| Crystal | Symmetry | Functional | Density of states within about 0.2 eV of the Fermi level [states/eV per atom] |
|---|---|---|---|
| molybdenum phosphide | P6$_{3}$/mmc, hexagonal | GGA-PBEsol | 0.447 |